First-principles data

Ag on Si's site in α-quartz SiO2 (P3221) (charge 0, spin 1/2, about C2 symmetry, nucleus: O with 2 Si at 1.61 Å, 2.57 Å from the atom with the most spin, mean of 2 alike) was studied in PBEsol on HSE06 geometries (remark: HSE06, which gave the structure, may spread the hole too far), where its isotropic ¹⁷O hyperfine coupling a equals -5.10 MHz, its axial ¹⁷O hyperfine coupling b (A∥ = a + 2b) equals -3.53 MHz, its quadrupole coupling eQVzz/h of ¹⁷O equals -5.05 MHz and its net spin on the atom (in its Voronoi cell) equals 0.021 electrons.
Within r²SCAN on HSE06 geometries, substitutional Al on the Hf site (Al_{Hf}) in m-hafnium(IV) oxide (charge +1, spin 1, about C1 symmetry, nucleus: O with 3 Hf at 2.05 to 2.15 Å, 4.65 Å from the atom with the most spin) (remark: a lower, rearranged state exists; in a test radical the isotropic part was over 25% off the all-electron value) is found to have an isotropic ¹⁷O hyperfine coupling a of -8.86 MHz and an axial ¹⁷O hyperfine coupling b (A∥ = a + 2b) of -8.68 MHz.